Calculated properties

rev-vdW-DF2 run on HfCl3 adsorbed on Si-terminated HfSi(210) (axes b < c < a) finished: closest Hf(ads)–Si(surf) contact = 2.67 Å, shortest Hf(adsorbate)–Hf(surface) bond length = 3.47 Å, closest Cl(ads)–Hf(surf) contact = 2.61 Å, longest hafnium-chlorine bond length in the adsorbate = 2.46 Å